r2SCAN molecular dynamics gives one impact of a neutral 50 eV Ar atom on clean Mo(110) surface (75° off normal, 0 K slab, initial line of flight 1.83 and 1.43 Å from two Mo atoms of the top layer, depth z positive into the slab from the outermost host atom) (remark: one trajectory, not a mean) a kinetic energy of the slab (at 26 fs) of 0.00 eV, a kinetic energy of the slab (at 30.2 fs) of 0.00 eV, a kinetic energy of the slab (at 63.9 fs) of 0.09 eV, a kinetic energy of the slab (at 76.9 fs) of 0.48 eV, a kinetic energy of the slab (at 89.9 fs) of 0.84 eV and a kinetic energy of the slab (at 119.9 fs) of 0.45 eV.

r2SCAN molecular dynamics gives one impact of a neutral 35 eV Ar atom on GaN(0001) covered with ¾ Cl per top-layer Ga (incident along the normal, aimed at a point 0.1 Å from the middle of the widest gap between the top atoms, trajectory axis 0.89 Å from Ga sitting 0.1 Å below the top and 0.96 Å from N sitting 0.7 Å below the top, slab temperature 0 K, depth below the host's uppermost atom (above it counts as negative)) (remark: one trajectory, not a mean) a kinetic energy of the slab (at 1 fs) of 0.00 eV, a kinetic energy of the slab (at 6 fs) of 0.00 eV, a kinetic energy of the slab (at 11 fs) of 0.00 eV, a kinetic energy of the slab (at 16.1 fs) of 0.07 eV, a kinetic energy of the slab (at 21.5 fs) of 0.50 eV and a kinetic energy of the slab (at 27 fs) of 1.61 eV.

r2SCAN molecular dynamics predicts that one impact of a neutral 5 eV F atom on clean W(110) surface (perpendicular impact on a slab at 0 K, lateral offsets of 0.87 Å from an uppermost W and 0.84 Å from W lying 2.1 Å below the top, depth positive below the highest host atom) (remark: one trajectory, not a mean) has a kinetic energy of the slab (at 39 fs) of 1.59 eV, a kinetic energy of the slab (at 46 fs) of 1.42 eV, a kinetic energy of the slab (at 75.8 fs) of 0.50 eV, a kinetic energy of the slab (at 106.2 fs) of 0.87 eV, a kinetic energy of the slab (at 138.7 fs) of 1.90 eV and a kinetic energy of the slab (at 177.8 fs) of 1.49 eV.

r2SCAN molecular dynamics gives one impact of a neutral 25 eV Ar atom on clean Cu(100) surface (target at 0 K, bombarded at normal incidence, line of incidence 0.95 and 1.75 Å from two Cu atoms in the top surface plane, depth zero at the highest host atom, negative on the vacuum side) (remark: one trajectory, not a mean) a kinetic energy of the slab (at 1.2 fs) of 0.00 eV, a kinetic energy of the slab (at 7.1 fs) of 0.00 eV, a kinetic energy of the slab (at 13 fs) of 0.00 eV, a kinetic energy of the slab (at 19 fs) of 0.01 eV, a kinetic energy of the slab (at 25.3 fs) of 0.32 eV and a kinetic energy of the slab (at 29.9 fs) of 3.61 eV.

r2SCAN molecular dynamics predicts that one impact of a neutral 5 eV H atom on WSe₂ (monolayer) (θ = 0°, impact parameters 0.51 Å to the topmost Se and 1.48 Å to W 1.7 Å below the top, T = 0 K, depth z positive into the slab from the highest host atom, z < 0 above it) (remark: one trajectory, not a mean) has a kinetic energy of the slab (at 11.4 fs) of 0.13 eV, a kinetic energy of the slab (at 13.5 fs) of 0.12 eV, a kinetic energy of the slab (at 17.6 fs) of 0.11 eV, a kinetic energy of the slab (at 21.7 fs) of 0.10 eV, a kinetic energy of the slab (at 25.8 fs) of 0.08 eV and a kinetic energy of the slab (at 29.9 fs) of 0.06 eV.

r2SCAN molecular dynamics predicts that one impact of a neutral 25 eV Ne atom on MoS₂ (monolayer) (0° incidence, targeted 0.1 Å from the highest Mo, straight-line path 1.77 Å from one top-layer S atom and 1.80 Å from another, 0 K slab, z positive into the surface from the host's highest atom) (remark: one trajectory, not a mean) has a kinetic energy of the slab (at 0.8 fs) of 0.00 eV, a kinetic energy of the slab (at 5 fs) of 0.00 eV, a kinetic energy of the slab (at 9.3 fs) of 0.01 eV, a kinetic energy of the slab (at 13.8 fs) of 0.19 eV, a kinetic energy of the slab (at 19.2 fs) of 1.65 eV and a kinetic energy of the slab (at 24.5 fs) of 6.04 eV.

r2SCAN molecular dynamics gives one impact of a neutral 35 eV Ar atom on rearranged a-Si₃N₄ + F + NH system (straight down the normal, aimed 1.77 Å off the H atom sitting 0.7 Å above the top and 1.30 Å off the N atom at the top, slab at 0 K, depth measured downward from the host's highest atom, negative above) (remark: one trajectory, not a mean; a learned potential made the glass) a kinetic energy of the slab (at 30.6 fs) of 11.15 eV, a kinetic energy of the slab (at 45 fs) of 12.66 eV, a kinetic energy of the slab (at 78.8 fs) of 11.23 eV, a kinetic energy of the slab (at 118.1 fs) of 12.41 eV, a kinetic energy of the slab (at 170.9 fs) of 10.78 eV and a kinetic energy of the slab (at 205.9 fs) of 9.91 eV.

r2SCAN molecular dynamics gives one impact of a neutral 35 eV Ar atom on bare MgO(100) (incident along the normal, aimed at a point 0.1 Å from the middle of the widest gap between the top atoms, on a line that passes 1.40 Å from O at the top and 1.45 Å from Mg at the top, slab at 0 K, depths below the host's highest atom, negative above it) (remark: the total energy wasn't well conserved; one trajectory, not a mean) a kinetic energy of the slab (at 1 fs) of 0.00 eV, a kinetic energy of the slab (at 6 fs) of 0.00 eV, a kinetic energy of the slab (at 11 fs) of 0.00 eV, a kinetic energy of the slab (at 16 fs) of 0.03 eV, a kinetic energy of the slab (at 21.4 fs) of 0.78 eV and a kinetic energy of the slab (at 25.1 fs) of 3.86 eV.

r2SCAN molecular dynamics gives one impact of a neutral 25 eV Ar atom on Cl-terminated Si(111) (one Cl per surface Si atom) (straight down the normal, aimed 1.72 Å off the Cl atom sitting 2.1 Å above the top and 1.72 Å off the Si atom at the top, slab at 0 K, depth measured downward from the host's highest atom, negative above) (remark: one trajectory, not a mean) a kinetic energy of the slab (at 40.6 fs) of 6.03 eV, a kinetic energy of the slab (at 49.3 fs) of 7.26 eV, a kinetic energy of the slab (at 53.8 fs) of 9.23 eV, a kinetic energy of the slab (at 77.1 fs) of 10.22 eV, a kinetic energy of the slab (at 120.6 fs) of 5.49 eV and a kinetic energy of the slab (at 174.6 fs) of 7.23 eV.

r2SCAN molecular dynamics predicts that one impact of a neutral 25 eV Kr atom on bare TiN(100) (incident along the normal, on a line that passes 1.08 Å from N at the top and 1.12 Å from Ti 0.2 Å below the top, slab at 0 K, depths below the host's highest atom, negative above it) (remark: one trajectory, not a mean) has a kinetic energy of the slab (at 261.1 fs) of 5.69 eV.

r2SCAN molecular dynamics gives one impact of a neutral 50 eV Ar atom on unsupported monolayer h-BN (incident at 75° from the normal, on a line that passes 1.94 Å from N at the top and 1.56 Å from B at the top, slab at 0 K, depths below the host's highest atom, negative above it) (remark: one trajectory, not a mean) a kinetic energy of the slab (at 158.3 fs) of 2.08 eV.

r2SCAN molecular dynamics gives one impact of a neutral 50 eV Ar atom on clean Ru(0001) surface (incidence: normal, aim offset: 0.1 Å from center of widest top-layer gap, impact parameters: 1.46 Å (Ru, top) and 1.58 Å (Ru, top), slab: 0 K, depth origin: highest host atom (negative = above)) (remark: one trajectory, not a mean) a kinetic energy of the slab (at 185.6 fs) of 12.61 eV and a kinetic energy of the slab (at 687.6 fs) of 7.87 eV.